Computed values

Compound & Space group & Case & Theory & Remark & Result \\
\hline
W2CoNi & C2/m, #12 & - & HISS & - & electronic DOS in a window of about ±0.2 eV centered on the Fermi energy 0.601 states/eV per atom; mean magnitude of the group velocity on the Fermi surface 4.701 10⁵ m/s \\
NbS2 & R3m, #160 & isolated sheet, 4 layers & HSE06+D3(BJ) & - & electronic DOS in a window of about ±0.2 eV centered on the Fermi energy 0.529 states/eV per atom \\
Ti2V3Si4 & P21/c, #14 & (010) face, 9.6 Å film & hybrid DFT (HSE06) & - & electronic DOS in a window of about ±0.2 eV centered on the Fermi energy 0.363 states/eV per atom \\
BaSr4Ca & P4/mmm, #123 & - & DFT (LDA) & - & electronic DOS in a window of about ±0.2 eV centered on the Fermi energy 1.319 states/eV per atom \\
Mn4GaAl5 & C2/m & (100) surface, 11.8 Å film & BLYP & - & electronic DOS in a window of about ±0.2 eV centered on the Fermi energy 0.824 states/eV per atom; spin polarization P close to the Fermi level -20.47 %; max. atomic spin moment m_s 3.340 μB \\
IrNi3 & P4/mmm & (110) surface, 9.2 Å film & hybrid DFT (HSE06) & doubtful: the cells may be in different spin or electronic states, so their differences needn't come from the stated change & electronic DOS in a window of about ±0.2 eV centered on the Fermi energy 0.271 states/eV per atom; spin polarization P close to the Fermi level -12.68 %; max. atomic spin moment m_s 1.154 μB \\
HfTiPdCu & P4mm & (110) surface, 9.1 Å film & DFT (r2SCAN) & - & electronic DOS in a window of about ±0.2 eV centered on the Fermi energy 0.690 states/eV per atom \\
PtAu5Ag4 & P4/mmm, #123 & (101) face, 11.3 Å film & N12 & doubtful & electronic DOS in a window of about ±0.2 eV centered on the Fermi energy 0.419 states/eV per atom \\
HfCuSi2 & P4/nmm & (100) surface, 9.1 Å film & hybrid DFT (HSE06) & - & electronic DOS in a window of about ±0.2 eV centered on the Fermi energy 0.360 states/eV per atom \\
ZrNbGa & I4/mmm, #139 & (100) face, 9.6 Å film & hybrid DFT (HSE06) & - & electronic DOS in a window of about ±0.2 eV centered on the Fermi energy 0.754 states/eV per atom \\
NiGe & - & (10-10)-oriented film, about 10 Å thick, with Ru for the outermost Ni & DFT-PBEsol & - & electronic DOS in a window of about ±0.2 eV centered on the Fermi energy 0.694 states/eV per atom \\
CoNiCu2 & P-6m2, #187 & (11-20) face, 7.4 Å film & hybrid DFT (HSE06) & doubtful: the cells may be in different spin or electronic states, so their differences needn't come from the stated change & electronic DOS in a window of about ±0.2 eV centered on the Fermi energy 0.267 states/eV per atom; spin polarization P close to the Fermi level 5.37 %; max. atomic spin moment m_s 2.189 μB \\